## a-Ge47Te5S48
r2SCAN results
remark: a learned potential made the glass
dielectric constant κ (static): 17.5

## amorphous Si29Se71
r2SCAN results
remark: a learned potential made the glass
dielectric constant κ (static): 5.98

## a-Si0.59B0.21Al0.2O1.032N0.508
r2SCAN results
remark: a learned potential made the glass
dielectric constant κ (static): 5.53

## amorphous Si81B19 oxide
r2SCAN results
remark: a learned potential made the glass
dielectric constant κ (static): 3.59

## amorphous Hf52Ti27Sr21 oxide
r2SCAN results
remark: a learned potential made the glass
dielectric constant κ (static): 19.1

## amorphous Zn56Ga26Sn18 oxide
r2SCAN results
remark: a learned potential made the glass
dielectric constant κ (static): 13.6

## a-Ge42Te27Se31
r2SCAN results
remark: a learned potential made the glass
dielectric constant κ (static): 19.6

## a-Hf0.57Si0.34Al0.09O1.35N0.403
r2SCAN results
remark: a learned potential made the glass
dielectric constant κ (static): 14.5

## amorphous 71.8ZnO·10.5Ga2O3·17.7SnO2
r2SCAN results
remark: a learned potential made the glass
dielectric constant κ (static): 12.7

## amorphous Sn43Zn30Al14Ga13 oxide
r2SCAN results
remark: a learned potential made the glass
dielectric constant κ (static): 13.8

## amorphous 41.8Al2O3·50.7SiO2·7.5Y2O3
r2SCAN results
remark: a learned potential made the glass
dielectric constant κ (static): 7.39

## amorphous Si16Ge9Sb9Se66
r2SCAN results
remark: a learned potential made the glass
dielectric constant κ (static): 8.75

## amorphous 29.9In2O3·35SiO2·16.1Ga2O3·19SnO2
r2SCAN results
remark: a learned potential made the glass
dielectric constant κ (static): 11.1

## amorphous Zr42Ti31Hf27 oxide
r2SCAN results
remark: a learned potential made the glass
dielectric constant κ (static): 22.0

## amorphous 67.5HfO2·20.5Al2O3·11.9Y2O3
r2SCAN results
remark: a learned potential made the glass
dielectric constant κ (static): 16.1

## amorphous Hf39Al32Zr29 oxide
r2SCAN results
remark: a learned potential made the glass
dielectric constant κ (static): 18.1